DFT results

| Crystal | Space group | System | Functional | Remark | Result |
|---|---|---|---|---|---|
| rhombohedral BiFeO<sub>3</sub> | - | +3.6% biaxial (0001) strain at constant perpendicular cell length | DFT (PBEsol) | - | computed band gap 0.95 eV |
| hexagonal Cd<sub>3</sub>SeTe<sub>2</sub> | P-6m2, hexagonal | - | DFT (PBEsol) | - | ΔE<sub>f</sub> -0.25 eV per atom |
| IrRhAl2 | P4/mmm | +1% biaxial strain in the (001) plane | PET-OMat-S (machine-learned potential) | without LO-TO splitting | top zone-centre optical mode 399 1/cm |
| gamma-Ge<sub>3</sub>N<sub>4</sub> | - | - | HSE06@PBE | - | computed band gap 3.34 eV |
| CuBr | - | two-dimensional structure, lattice fixed to that of CuI | DFT-LDA | - | electron affinity χ 3.44 eV |
| orthorhombic Ti<sub>3</sub>Nb<sub>2</sub>C<sub>2</sub>N<sub>3</sub> | Imm2, orthorhombic | - | r2SCAN meta-GGA | - | cell volume per atom 10.3 Å^3/atom |
| monoclinic Ti<sub>3</sub>MoSi<sub>4</sub> | Pm, monoclinic | - | DFT (PBE) | - | cell volume per atom 14.7 Å^3/atom |
| FeNi2 | I4/mmm | - | LAK | doubtful: it includes the strain energy of another functional's geometry | ΔE<sub>f</sub> -0.01 eV per atom |